DFT results

GFN1-xTB (tight binding) predicts that B3AlNAsP2 [Pm] has a volume of 12 Å³ per atom.
PET-MAD-S 1.6 (machine-learned potential) predicts that Hf2CuGe2 [C2/m] has a volume of 17 Å³ per atom.
DFT (r2SCAN) gives Nb2O3 [C2/c] a volume of 11 Å³ per atom.
DFT-PBEsol gives Pb4CdS2Se3 [Cm] a volume of 26 Å³ per atom.
mBEEF predicts that RaPtBr6 [R-3m] has a volume of 34 Å³ per atom.
DFT-PBEsol gives Ca3Ga2P4 [C2/c] a volume of 22 Å³ per atom.
DFT-PBEsol predicts that LaIr3Rh2 [Cmmm] has a volume of 17 Å³ per atom.
DFT (r2SCAN) predicts that In5AlN3As3 [P31m] has a volume of 20 Å³ per atom.
MACE-MPA-0 (machine-learned potential) gives Ni6Ge2Si [P-62m] a volume of 12 Å³ per atom.
DFT (r2SCAN) predicts that KIrSe2 [R-3m] has a volume of 23 Å³ per atom.
DFT-PBEsol gives BaRh3Ge2 [P6/mmm] a volume of 18 Å³ per atom.
MACE-MPA-0 (machine-learned potential) gives Au4Ag3Sn2 [C2/m] a volume of 19 Å³ per atom.